Computed values

formula & symmetry & system & method & remark & substitution energy [eV] \\
\hline
Hg3Zn4Te7 & Cm & Cu substituting for Zn (site 4 of 4), 1 in 12 & LDA & doubtful: it includes the strain energy of another functional's geometry & 0.87 \\
tetragonal scheelite BiVO$_{4}$ & I4$_{1}$/a & silver substitutional on bismuth, 1 out of 4 & BEEF-vdW & - & 5.01 \\